{"formula": "Fe2Cr2As2O9", "sg": "Pbam, orthorhombic", "xc": "r2SCAN+U", "shear modulus G [GPa]": 51, "Young's modulus [GPa]": 130}
{"formula": "ScSiSe3", "sg": "R-3, rhombohedral", "case": "temperature: 300, bands: hse06, carriers: electrons, doping: 19", "xc": "strained cells' stresses (r2SCAN+rVV10)", "AMSET input longitudinal modulus [GPa]": 59}
{"formula": "Ba2Pb2ZrO6", "sg": "R-3", "xc": "r2SCAN with independent particles and HSE06's gap, at long wavelengths", "zero-frequency birefringence at the independent-particle level": 0.022, "independent-particle refractive index in the long-wavelength limit": 2.02}
{"formula": "Pt4PbGe6P6", "sg": "R-3", "case": "(10-11) surface", "xc": "PBEsol", "specific surface energy [J/m²]": 1.1}